Calculated properties

At the PET-MAD-S 1.6 (machine-learned potential) level, RaPdBr$_{6}$ (space group R$\bar{3}$m, No. 166) (remark: without LO-TO splitting) shows a top zone-centre optical mode of 223 1/cm.

At the HSE06 hybrid DFT level, Sr$_{2}$AlNbO$_{6}$ (space group Fm$\bar{3}$m, No. 225) (remark: without LO-TO splitting) shows a top zone-centre optical mode of 862 1/cm.